First-principles data

PBEsol gives the (100) surface of La3Cu (Imm2) (7.2 Å film) an electron work function of 2.94 eV.

HISS predicts that GdFeO3-type bismuth manganite (100) (8.4 Å film) has a maximum site-projected spin moment of 3.542 μB.

optB86b-vdW predicts that HfTaAu (No. 129) (remark: doubtful: it includes the strain energy of another functional's geometry) has a formation energy per atom of -0.35 eV/atom.

PBEsol gives a substitutional titanium impurity at the zirconium site (8-fold site) in ZrNiCuAl (No. 187) (1 in 8) a substitution energy E_sub of 0.42 eV.

PBEsol gives Ti₅Ni₃ (No. 229) a formation energy per atom of -0.24 eV/atom.

r²SCAN+rVV10 gives CaScSe₂ (No. 129) a cell volume per atom of 22.7 Å³ per atom.

LDA gives Cl substituting for C (4-fold site) in Al8C3N4 (R-3m) (1 in 12) (remark: doubtful: it includes the strain energy of another functional's geometry) a substitution energy E_sub of 1.01 eV.

DD-r²SCANH gives Li₂BaCaP₂ (No. 164) a calculated largest gap near EF of 1.691 eV and a calculated HOMO-LUMO energy gap ΔEHL of 1.691 eV.

mBEEF gives a neutral indium vacancy defect (site 2 of 3) in ScIn₃GaN₅ (No. 160) (30-atom cell) a calculated HOMO-LUMO energy gap ΔEHL of 0.147 eV.

r2SCAN gives CdHg₂S₃ (100) (No. 44) (6.2 Å film) a specific surface energy of 0.35 J/m2.

HSE06 predicts that PoSe (No. 123) has a calculated band gap Eg of 0.00 eV.

r2SCAN gives FrTl₂Cl₃ (No. 139) a conduction-band effective mass of 0.56 m_0.